Calculated properties

Task: estimate the DD-RSH-CAM result for Pm incorporated on the Cu sublattice in barium copper sulfur fluoride (space group P4/nmm) (remark: 4f levels left out).
Answer: (+2/+1) level relative to the valence band maximum 2.33 eV, (+2/+1) level's depth below the conduction band minimum 1.42 eV, (+1/0) level relative to the valence band maximum 3.16 eV, (+1/0) level's depth below the conduction band minimum 0.59 eV, (0/-1) level relative to the valence band maximum 3.17 eV and (0/-1) level's depth below the conduction band minimum 0.58 eV

Task: estimate the r²SCAN with HSE06 band edges result for an O vacancy in MoO$_{12}$Se$_{3}$Y$_{2}$ (space group P$\bar{1}$) (2i site at (0.04, 0.19, 0.39)) (remark: further charges may be stable).
Answer: zero-phonon line for hole capture in charge state 0 2.14 eV, reorganisation energy λ for hole capture by a centre of charge 0 0.86 eV, average phonon energy for hole capture in charge state 0 65 meV, lower limit of the Huang-Rhys parameter for hole capture at q = 0 13.3, classical hole capture barrier (q = 0) 0.47 eV and emission peak energy for radiative hole capture in charge state 0 1.27 eV